r2SCAN with HSE06 band edges gives TiSi on top of Ge (110) a Schottky barrier height for electrons of 0.53 eV and a Schottky barrier height for holes of 0.12 eV.
r2SCAN+rVV10 with HSE06 band edges predicts that the AlB2-type ThNi2 (10-11)/rhombohedral LiTaO3 (11-20) interface (remark: this method failed a lab check: a barrier's change between two metals on one substrate) has a Schottky barrier height for electrons of 0.81 eV and a Schottky barrier height for holes of 4.43 eV.
r2SCAN with HSE06 band edges gives Y5Ge3 on top of AlGaSb2 (001) (remark: this method failed its lab check) a Schottky barrier height for electrons of 0.24 eV and a Schottky barrier height for holes of 0.61 eV.
r2SCAN with HSE06 band edges predicts that Nb5Si3 on top of Si (100), with B segregated at the interface (remark: this method failed its lab check) has a Schottky barrier height for electrons of 0.40 eV and a Schottky barrier height for holes of 0.72 eV.
r2SCAN with HSE06 band edges gives VRh3 on top of c-BN (001) (remark: this method failed its lab check) a Schottky barrier height for electrons of 3.41 eV and a Schottky barrier height for holes of 2.37 eV.
r2SCAN+rVV10 with HSE06 band edges gives Fm-3m NbN(100) on Cc Ga2S3(010) (remark: this method failed a lab check: a barrier's change between two metals on one substrate) a Schottky barrier height for electrons of 0.99 eV and a Schottky barrier height for holes of 1.99 eV.
r2SCAN+rVV10 with HSE06 band edges predicts that Cd (0001)/AlN (10−10) (wurtzite structure) has a Schottky barrier height for electrons of 2.75 eV.
r2SCAN with HSE06 band edges gives Zr5Te4 on SiGe(001) (remark: this method failed its lab check) a Schottky barrier height for electrons of 0.68 eV and a Schottky barrier height for holes of 0.36 eV.
r2SCAN+rVV10 with HSE06 band edges predicts that 1L-SnS in contact with Ru (10-10) (remark: this method failed a lab check: a barrier's change between two contacts, against spectra) has a Schottky barrier height for electrons of 0.377 eV and a Schottky barrier height for holes of 1.761 eV.
r2SCAN+rVV10 with HSE06 band edges gives the tetragonal Hf2Si (001)/cubic BaSe (100) interface (remark: this method failed a lab check: a barrier's change between two metals on one substrate) a Schottky barrier height for electrons of 0.08 eV and a Schottky barrier height for holes of 2.59 eV.
r2SCAN with HSE06 band edges predicts that MgLa on CdZnTe2(001) (remark: this method failed its lab check) has a Schottky barrier height for electrons of -0.04 eV and a Schottky barrier height for holes of 1.52 eV.
r2SCAN+rVV10 with HSE06 band edges gives the hexagonal ScTe (10-10)/rhombohedral AlF3 (0001) interface (remark: this method failed a lab check: a barrier's change between two metals on one substrate) a Schottky barrier height for electrons of 1.20 eV and a Schottky barrier height for holes of 9.55 eV.
r2SCAN+rVV10 with HSE06 band edges predicts that the cubic LaMg (110)/cubic Si (110) interface (remark: this method failed a lab check: a barrier's change between two metals on one substrate) has a Schottky barrier height for electrons of 0.39 eV and a Schottky barrier height for holes of 0.73 eV.
r2SCAN+rVV10 with HSE06 band edges predicts that the cubic ScAs (100)/α-SrTa2O6 (100) interface (remark: this method failed a lab check: a barrier's change between two metals on one substrate) has a Schottky barrier height for electrons of 0.23 eV and a Schottky barrier height for holes of 4.57 eV.
r2SCAN with HSE06 band edges gives NbSi2 on top of AlGaAs2 (001) (remark: this method failed a lab check: a barrier's change between two contacts on one III–V crystal; this method failed a lab check: a barrier's change between two nitrides or other such compounds on Si or Ge) a Schottky barrier height for electrons of 0.75 eV and a Schottky barrier height for holes of 0.99 eV.
r2SCAN with HSE06 band edges gives TaGe2 on top of Ge (111) a Schottky barrier height for electrons of 0.67 eV and a Schottky barrier height for holes of -0.01 eV.
r2SCAN with HSE06 band edges gives LaPt5 on InGaP2(110) (remark: this method failed its lab check) a Schottky barrier height for electrons of 0.89 eV and a Schottky barrier height for holes of 0.84 eV.
r2SCAN+rVV10 with HSE06 band edges gives monolayer ZrS3 on W(110) (remark: the sheet didn't stay whole; this method failed a lab check: a barrier's change between two contacts, against spectra) a Schottky barrier height for electrons of 0.04 eV and a Schottky barrier height for holes of 1.984 eV.
r2SCAN with HSE06 band edges predicts that ZrSi on top of BP (001) (remark: this method failed a lab check: a barrier's change between two contacts on one III–V crystal; this method failed a lab check: a barrier's change between two nitrides or other such compounds on Si or Ge) has a Schottky barrier height for electrons of 0.94 eV and a Schottky barrier height for holes of 1.00 eV.
r2SCAN+rVV10 with HSE06 band edges gives the hexagonal PtSb (10-10)/antifluorite Na2O (111) interface (remark: this method failed a lab check: a barrier's change between two metals on one substrate) a Schottky barrier height for electrons of 2.08 eV and a Schottky barrier height for holes of 1.51 eV.
r2SCAN+rVV10 with HSE06 band edges predicts that P213 CoSi(110) on F-43m InP(110) (remark: this method failed a lab check: a barrier's change between two metals on one substrate) has a Schottky barrier height for electrons of 0.21 eV and a Schottky barrier height for holes of 1.17 eV.
r2SCAN with HSE06 band edges gives Sn on top of ZnTe (110) (remark: this method failed a lab check: a barrier's change between two contacts on one III–V crystal; this method failed a lab check: a barrier's change between two nitrides or other such compounds on Si or Ge) a Schottky barrier height for electrons of 1.13 eV and a Schottky barrier height for holes of 0.83 eV.
r2SCAN with HSE06 band edges predicts that Au3Cu on top of AlN (0001) (remark: this method failed its lab check) has a Schottky barrier height for electrons of 2.20 eV and a Schottky barrier height for holes of 3.41 eV.
r2SCAN with HSE06 band edges predicts that ReO3 on top of AlGaN2 (000-1) (remark: this method failed its lab check) has a Schottky barrier height for electrons of 3.04 eV and a Schottky barrier height for holes of 1.15 eV.
r2SCAN+rVV10 with HSE06 band edges gives Bi (0001)/BaSO4 (001) (baryte structure) a Schottky barrier height for electrons of 4.26 eV.
r2SCAN+rVV10 with HSE06 band edges predicts that Im-3m Fe(100) on P4/nmm PrOI(001) (remark: this method failed a lab check: a barrier's change between two metals on one substrate; 4f levels left out) has a Schottky barrier height for electrons of 0.93 eV and a Schottky barrier height for holes of 3.39 eV.
r2SCAN with HSE06 band edges predicts that InBi on AlGaN2(0001) (remark: this method failed its lab check) has a Schottky barrier height for electrons of 1.51 eV and a Schottky barrier height for holes of 2.68 eV.
r2SCAN with hybrid band edges gives amorphous Ga0.8Al0.2O0.91N0.39 on 4H-SiC (remark: a learned potential made the glass; this method failed a lab check: barrier for electrons) a conduction band lineup (insulator measured from the semiconductor) of -0.72 eV.
r2SCAN with HSE06 band edges predicts that Be2Fe on top of 4H-SiC (0001) (remark: this method failed its lab check) has a Schottky barrier height for electrons of 1.40 eV and a Schottky barrier height for holes of 1.74 eV.
r2SCAN+rVV10 with HSE06 band edges gives 1L-SnS2 in contact with Ti (10-11) (remark: the sheet didn't stay whole; this method failed a lab check: a barrier's change between two contacts, against spectra) a Schottky barrier height for electrons of 0.516 eV and a Schottky barrier height for holes of 1.947 eV.
r2SCAN+rVV10 with HSE06 band edges gives the hexagonal SrAg5 (0001)/stannite-type Ag2ZnSnS4 (103) interface (remark: this method failed a lab check: a barrier's change between two metals on one substrate) a Schottky barrier height for electrons of 0.24 eV and a Schottky barrier height for holes of 1.09 eV.
r2SCAN with hybrid band edges gives GaN with a Nb0.6Zr0.4O2.3 overlayer (remark: a learned potential made the glass; this method failed a lab check: barrier for electrons) a conduction band lineup (insulator measured from the semiconductor) of 0.714 eV.